Formula; Symmetry; Case; Method; Remark; Highest zone-center phonon [cm⁻¹]
Mg2Cd2STe3; Cm; -; HSEsol; without LO-TO splitting; 290
3R-NbSe2; R3m; +1% (0001) biaxial strain, out-of-plane dimension fixed; r2SCAN+D3(BJ); without LO-TO splitting; 279
cadmium zinc tin arsenide CdZnSn2As4; I-4; under 6 GPa pressure; r2SCAN; without LO-TO splitting; 261
Mg-Y-Pt compound MgYPt2; P4/mmm; -; PBEsol; without LO-TO splitting; 330